DFT results

Calculations on a Zn atom (bonded to 4 O; 3.95 Å from the defect) at interstitial H (charge -1; as a hydroxyl; nearest metals Zn at 2.5 Å, Zn at 2.6 Å, Zn at 2.6 Å, In at 2.9 Å and In at 2.9 Å) in non-crystalline In–Ga–Zn oxide with [In]:[Ga]:[Zn] = 5:1:3 with r2SCAN meta-GGA (remark: such values missed their lab check; a learned potential made the glass; metals trap two of the electrons, and in HSE06 such forms are almost never as stable as charge +1; includes a lasting rearrangement of the glass) yield a ⁶⁷Zn quadrupolar coupling constant C_Q of 23.6 MHz and an EFG tensor asymmetry of 0.63. With LAK on r2SCAN geometries, we obtain for a Zn atom (bonded to 4 O; 3.73 Å from the defect) at interstitial H (charge -1; as a hydroxyl; nearest metals Ga at 2.3 Å, Zn at 2.3 Å, Zn at 2.4 Å, Zn at 2.6 Å and Zn at 2.7 Å) in amorphous Ga-Zn oxide (Ga:Zn = 1:2) (remark: such values missed their lab check; a learned potential made the glass; metals trap two of the electrons, and in HSE06 such forms are almost never as stable as charge +1; includes a lasting rearrangement of the glass) a ⁶⁷Zn quadrupolar coupling constant C_Q of -18.0 MHz. With r2SCAN meta-GGA, we obtain for a Zn atom (neighbours O at 1.93, 1.93, 1.95 and 2.17 Å; nearest metal Ga at 2.85 Å; 2.53 Å from the defect) at interstitial H (charge +1; as a hydroxyl; nearest metals Ga at 2.5 Å, Zn at 2.5 Å, Zn at 2.9 Å, In at 3.1 Å and In at 3.4 Å) in low-density amorphous InGaZnO4 (5.24 g/cm³) (remark: such values missed their lab check; a learned potential made the glass) a ⁶⁷Zn quadrupolar coupling constant C_Q of 26.1 MHz and an EFG tensor asymmetry of 0.16. Calculations on a Zn atom (bonded to 4 O; 3.40 Å from the defect) at an O vacancy holding one H (charge +1; as H on metal; the missing O was bonded to 1 In, 1 Ga and 2 Zn; nearest metals Ga at 1.9 Å, Zn at 2.0 Å, In at 2.5 Å, Zn at 2.6 Å and Zn at 3.3 Å) in non-crystalline In–Ga–Zn oxide with [In]:[Ga]:[Zn] = 1:1:4 with LAK on r2SCAN geometries (remark: such values missed their lab check; a learned potential made the glass) yield a ⁶⁷Zn quadrupolar coupling constant C_Q of 18.9 MHz. With HSE06 on r2SCAN geometries, we obtain for a Zn atom (bonded to 4 O; 3.91 Å from the defect) at an O vacancy (charge 0; the missing O was bonded to 3 In; nearest metals In at 1.5 Å, In at 1.9 Å, In at 2.6 Å, In at 3.0 Å and In at 3.5 Å) in amorphous In-Ga-Zn oxide (In:Ga:Zn = 10:1:1) (remark: such values missed their lab check; a learned potential made the glass) a ⁶⁷Zn quadrupolar coupling constant C_Q of 19.7 MHz. With LAK on r2SCAN geometries, we obtain for a Zn atom (bonded to 3 O; 2.88 Å from the defect) at an O vacancy (charge 0; the missing O was bonded to 1 In, 1 Ga and 1 Zn; nearest metals Zn at 1.7 Å, In at 1.8 Å, Ga at 2.4 Å, Zn at 2.9 Å and In at 3.2 Å) in non-crystalline In–Ga–Zn oxide with [In]:[Ga]:[Zn] = 2:1:2 (remark: such values missed their lab check; a learned potential made the glass) a ⁶⁷Zn quadrupolar coupling constant C_Q of 49.9 MHz. With r2SCAN meta-GGA, we obtain for a Zn atom (bonded to 4 O; 3.97 Å from the defect) at interstitial H (charge -1; as a hydroxyl; nearest metals Ga at 2.2 Å, Ga at 2.4 Å, Zn at 2.4 Å, Zn at 2.6 Å and Zn at 2.7 Å) in amorphous Ga-Zn oxide (Ga:Zn = 1:1) (remark: such values missed their lab check; a learned potential made the glass; metals trap two of the electrons, and in HSE06 such forms are almost never as stable as charge +1; includes a lasting rearrangement of the glass) a ⁶⁷Zn quadrupolar coupling constant C_Q of 17.9 MHz and an EFG tensor asymmetry of 0.60. Calculations on a Zn atom (bonded to 4 O; 2.54 Å from the defect) at interstitial H (charge -1; as a hydroxyl; nearest metals Zn at 2.5 Å, In at 2.7 Å, In at 2.7 Å, In at 2.9 Å and Ga at 3.1 Å) in amorphous In-Ga-Zn oxide (In:Ga:Zn = 4:2:3) with LAK on r2SCAN geometries (remark: such values missed their lab check; a learned potential made the glass; it may ionize in a larger cell; metals trap two of the electrons, and in HSE06 such forms are almost never as stable as charge +1) yield a ⁶⁷Zn quadrupolar coupling constant C_Q of -21.1 MHz. With LAK on r2SCAN geometries, we obtain for a Zn atom (bonded to 4 O at 1.92 to 2.02 Å) in amorphous InZnO_x (In/Zn = 1/5) (defect-free, quenched sample 2) (remark: such values missed their lab check; a learned potential made the glass) a ⁶⁷Zn quadrupolar coupling constant C_Q of 14.7 MHz. With r2SCAN meta-GGA, we obtain for a Zn atom (bonded to 4 O; 3.83 Å from the defect) at an O vacancy (charge 0; the missing O was bonded to 1 In and 3 Zn; nearest metals In at 1.3 Å, Zn at 1.7 Å, Zn at 2.4 Å, Zn at 2.6 Å and Zn at 3.5 Å) in amorphous InZnO_x (In/Zn = 1/2) (remark: such values missed their lab check; a learned potential made the glass) a ⁶⁷Zn quadrupolar coupling constant C_Q of -15.1 MHz and an EFG tensor asymmetry of 0.34. With LAK on r2SCAN geometries, we obtain for a Zn atom (bonded to 5 O; 2.40 Å from the defect) at an O vacancy holding two H (charge +2; as one H on metal and a hydroxyl; the missing O was bonded to 4 In and 1 Zn; nearest metals Zn at 2.0 Å, In at 2.3 Å, In at 2.6 Å, In at 2.7 Å and In at 2.8 Å) in amorphous In-Zn oxide (In:Zn = 5:1) (remark: such values missed their lab check; a learned potential made the glass) a ⁶⁷Zn quadrupolar coupling constant C_Q of 22.8 MHz. With r2SCAN meta-GGA, we obtain for a Zn atom (bonded to 4 O at 1.91 to 2.05 Å) in amorphous GaZnO_x (Ga/Zn = 1/5) (defect-free, quenched sample 1) (remark: such values missed their lab check; a learned potential made the glass; the sign means little, as η is near 1) a ⁶⁷Zn quadrupolar coupling constant C_Q of 22.9 MHz and an EFG tensor asymmetry of 0.93. With HSE06 on r2SCAN geometries, we obtain for a Zn atom (bonded to 4 O; 3.98 Å from the defect) at an O vacancy holding one H (charge -1; as H on metal; the missing O was bonded to 2 Ga and 1 Zn; nearest metals Ga at 1.4 Å, Zn at 1.5 Å, Ga at 2.1 Å, Zn at 3.1 Å and Ga at 3.3 Å) in amorphous GaZnO_x (Ga/Zn = 2/1) (remark: such values missed their lab check; a learned potential made the glass; metals trap two of the electrons, and in HSE06 such forms are almost never as stable as charge +1) a ⁶⁷Zn quadrupolar coupling constant C_Q of -20.9 MHz. With r2SCAN meta-GGA, we obtain for a Zn atom (bonded to 4 O at 1.88 to 2.07 Å) in amorphous In-Ga-Zn oxide (In:Ga:Zn = 1:1:2) (defect-free, quenched sample 2) (remark: such values missed their lab check; a learned potential made the glass) a ⁶⁷Zn quadrupolar coupling constant C_Q of 23.1 MHz and an EFG tensor asymmetry of 0.75. With r2SCAN meta-GGA, we obtain for a Zn atom (neighbours O at 1.95, 1.99, 2.01 and 2.06 Å; H at 1.86 Å; nearest metal Zn at 2.85 Å; 1.86 Å from the defect) at interstitial H (charge -1; as H on metal; nearest metals Zn at 1.9 Å, In at 2.0 Å, In at 2.2 Å, Zn at 3.2 Å and Ga at 3.3 Å) in non-crystalline In–Ga–Zn oxide with [In]:[Ga]:[Zn] = 5:1:6 (remark: such values missed their lab check; a learned potential made the glass; usually not the lowest form at this charge) a ⁶⁷Zn quadrupolar coupling constant C_Q of -14.2 MHz and an EFG tensor asymmetry of 0.51. With LAK on r2SCAN geometries, we obtain for a Zn atom (bonded to 4 O at 1.90 to 2.09 Å) in amorphous InZnO_x (In/Zn = 1/1) (defect-free, quenched sample 4) (remark: such values missed their lab check; a learned potential made the glass) a ⁶⁷Zn quadrupolar coupling constant C_Q of -24.4 MHz. With HSE06 on r2SCAN geometries, we obtain for a Zn atom (bonded to 4 O; 3.66 Å from the defect) at an O vacancy holding one H (charge +1; as H on metal; the missing O was bonded to 3 In and 1 Zn; nearest metals Zn at 1.9 Å, In at 2.1 Å, In at 2.5 Å, In at 2.6 Å and Zn at 3.5 Å) in amorphous In-Ga-Zn oxide (In:Ga:Zn = 2:1:1) (remark: such values missed their lab check; a learned potential made the glass) a ⁶⁷Zn quadrupolar coupling constant C_Q of -9.4 MHz. Calculations on a Zn atom (bonded to 4 O; 2.95 Å from the defect) at an O vacancy holding one H (charge +1; as H on metal; the missing O was bonded to 1 In, 1 Ga and 2 Zn; nearest metals Ga at 1.7 Å, Zn at 2.1 Å, Zn at 2.3 Å, In at 2.8 Å and Ga at 3.5 Å) in non-crystalline In–Ga–Zn oxide with [In]:[Ga]:[Zn] = 1:3:2 with r2SCAN meta-GGA (remark: such values missed their lab check; a learned potential made the glass) yield a ⁶⁷Zn quadrupolar coupling constant C_Q of 18.1 MHz and an EFG tensor asymmetry of 0.75. With HSE06 on r2SCAN geometries, we obtain for a Zn atom (bonded to 5 O; 3.56 Å from the defect) at an O vacancy (charge 0; the missing O was bonded to 1 In, 2 Ga and 1 Zn; nearest metals Ga at 1.6 Å, In at 1.7 Å, Ga at 2.1 Å, Zn at 2.5 Å and Zn at 3.6 Å) in non-crystalline In–Ga–Zn oxide with [In]:[Ga]:[Zn] = 1:2:1 (remark: such values missed their lab check; a learned potential made the glass) a ⁶⁷Zn quadrupolar coupling constant C_Q of -29.1 MHz. With r2SCAN meta-GGA, we obtain for a Zn atom (bonded to 4 O; 3.85 Å from the defect) at an O vacancy (charge +2; the missing O was bonded to 1 In and 3 Zn; nearest metals Zn at 2.0 Å, Zn at 2.3 Å, In at 2.6 Å, Zn at 2.7 Å and Zn at 3.3 Å) in amorphous In-Zn oxide (In:Zn = 1:3) (remark: such values missed their lab check; a learned potential made the glass; the sign means little, as η is near 1) a ⁶⁷Zn quadrupolar coupling constant C_Q of 15.4 MHz and an EFG tensor asymmetry of 0.95.